Formula	Space group	Method	Plasma energy ħω_p [eV]	v_F,rms [×10⁵ m/s]	Product of resistivity and mean free path [×10⁻¹⁶ Ω m²]	min. plasma freq. [eV]	Maximum plasma frequency [eV]	Electrical resistivity times electron mean free path (ρ·λ) for transport along the best axis [×10⁻¹⁶ Ω m²]
Ta5NbTe12	#12	r2SCAN+rVV10	3.54	4.77	19.5	1.37	4.23	13.9
Sc2Ti3Ge4	#14	r2SCAN	2.36	2.40	22.5	2.15	2.57	19.7